Task: estimate the HSEsol result for a C dopant on a N site (site 3 of 4) in alpha-Ge3N4 (1 out of 16).
Answer: calculated occupied-unoccupied gap 0.000 eV

Q: What does AM05 give for a neutral Pb-on-Te antisite (site 2 of 3) in PbGe3Te4 (Cm, no. 8) (24 atoms per supercell)?
A: The calculated occupied-unoccupied gap is 0.000 eV.

Q: What does PBEsol give for an As dopant on a Sn site in SnGe7 (P3m1, no. 156) (1 out of 4)?
A: The calculated occupied-unoccupied gap is 0.000 eV.

Q: What does LDA give for a Si dopant on a Ga site in GaAlAsBi (I2_12_12_1, no. 24) (doped with 25% silicon and biaxially strained by +2% in the (001) plane (tetragonal {001}))?
A: The calculated occupied-unoccupied gap is 0.000 eV.